DFT results

- wurtz-stannite AgCd2GaSe4 (Pmn21): GGA-PBEsol m_e* 0.05 mₑ
- In4GaP2As3 (Imm2, orthorhombic): r2SCAN meta-GGA (remark: without LO-TO splitting) ω_max(Γ) 329 1/cm
- Cd2Sn2As2BiSb (C2), +2.4% uniaxial strain along [100]: DFT-LDA cell volume per atom 30.9 A^3/atom
- AuBa2O3 (Immm, orthorhombic): GAM E_form -1.57 eV atom⁻¹
- ZnBeSe2 (P-4m2, tetragonal), ε = +2% along [001], all other strain components zero: r2SCAN meta-GGA computed direct band gap 2.880 eV
- W4InScCu2O16 (C2, monoclinic): HSE06 hybrid DFT cell volume per atom 11.7 A^3/atom
- SnGe2STe2 (P3m1, trigonal), at 1 gigapascals: r2SCAN meta-GGA cell volume per atom 26.5 A^3/atom
- Al4P2AsSb (Pmm2): PET-MAD-S 1.6+D3(BJ) (machine-learned potential) polycrystalline transverse sound velocity 3.423 km/s, Debye temperature from elastic constants 399.4 K
- Zn3Hg2MgS6 (P3m1, trigonal), at 1 gigapascals: r2SCAN meta-GGA cell volume per atom 21.8 A^3/atom
- NaAlSnTe2Se2 (C2): MS1 cell volume per atom 34.0 A^3/atom
- ordered Ba0.75Ca0.25Se (Cmmm, orthorhombic): HSE06 hybrid DFT computed VBM–CBM gap 2.79 eV
- GaAl4As2Bi3 (I-4m2, tetragonal): r2SCAN meta-GGA Debye temperature from elastic constants 258.2 K
- Pb3V2NbMg6 (C2/m, monoclinic), lattice parameters set to Mg6Ti2NbPb3 values: r2SCAN meta-GGA lowest ω_opt(Γ) (< 0 if imaginary) 68.62 1/cm
- Al2InP3 (Immm, orthorhombic): r2SCAN meta-GGA (remark: without LO-TO splitting) ω_max(Γ) 322 1/cm
- CuK3C4N4 (R3c, rhombohedral): r2SCAN+D3(BJ)-ATM lowest ω_opt(Γ) (< 0 if imaginary) 47.77 1/cm, average electronic part of the relative permittivity 2.522, mean long-wavelength refractive index 1.588, double refraction (n_e − n_o) -0.010; vs experiment: refractive index = 1.5215 (at 589 nm, 298 K)
- Sr2AuGe (Amm2), on the lattice of Sr2IrGe: GGA-PBEsol N(E) within ~0.2 eV of E_F 0.657 states/eV per atom, average band velocity magnitude at E_F 3.609 10⁵ m/s, directionally averaged bare plasma frequency 3.311 eV, (ρλ)_avg over directions 21.35 10⁻¹⁶ Ω m²